Calculated properties

Task: estimate the HSE06-D3(BJ)//r²SCAN+rVV10 with a ωB97M-V cluster correction result for the reaction Ge-O-H* + LaCp3 → Ge-O-La(C5H5)2* + CpH (next cycle's ligand exchange; following O-H* + GeCl4 → O-GeCl3* + HCl and then O-GeCl3* + H2O → O-GeCl2(OH)* + HCl and then O-GeCl2(OH)* + H2O → O-GeCl(OH)2* + HCl and then O-GeCl(OH)2* + H2O → O-Ge(OH)3* + HCl; the grafted Ge is bonded to one O of the surface) on hydroxylated α-cristobalite SiO2(101) (single silanols, 4.9 OH/nm²) (slab area 1.63 nm² per cell) (remark: not checked against measurements).
Answer: adsorption energy before reaction (negative if bound) -1.55 eV, reaction energy (from the separated reactants to the separated products) -0.50 eV, reaction energy (from the separated reactants to the adsorbed products, before desorption) -1.27 eV and desorption energy of the gaseous product 0.77 eV

Q: What does rev-vdW-DF2//r²SCAN+rVV10 give for the reaction Si-H* + Al2Me6 → Si-Al2Me5* + CH4 (ligand exchange on a hydrogen-ended surface) on Si(100)-(2×1):H (one H per dimer atom) (slab area 1.18 nm² per cell) (remark: not checked against measurements)?
A: The adsorption energy before reaction (negative if bound) is -0.52 eV, the reaction energy (from the separated reactants to the separated products) is -0.89 eV, the reaction energy (from the separated reactants to the adsorbed products, before desorption) is -1.07 eV and the desorption energy of the gaseous product is 0.18 eV.

Task: estimate the ωB97M-V//r²SCAN+rVV10 result for the etch step (*Ge)2(*GeH)Ge(SH) + H2O(g) → (*Ge)2(*GeH)Ge(OH) + H2S(g) (H2O replacing SH) on Ge(100)-(2×1) with one SH and one H on each dimer, all SH on the same side of the dimer row (site Ge starting with bonds to S at 2.26 Å and to Ge at 2.45, 2.46, 2.50 Å, 1.28 nm² cell) (remark: not checked against measurements).
Answer: adsorption energy before reaction (negative if bound) -0.41 eV, reaction energy (from the separated reactants to the separated products) 0.51 eV, reaction energy (from the separated reactants to the separated products, at the best site found) 0.40 eV, reaction energy (from the separated reactants to the adsorbed products, before desorption) 0.24 eV and desorption energy of the gaseous product 0.27 eV